[LAK on r²SCAN geometries] low-density non-crystalline InGaZnO4 (mass density 4.75 g/cm³), Ga atom (bonded to 4 O at 1.82 to 1.84 Å), defect-free, melt-quenched sample 3 (remark: such values missed their lab check; a learned potential made the glass): ⁷¹Ga quadrupole coupling constant (C_Q) = -9.6 MHz